Computed values

Calculations on a (1 1 0)-oriented surface of Mg5Sc4 (I4/mmm) (13.3 Å thick film) with HSE06 yield a theoretical electronic band gap of 0.00 eV.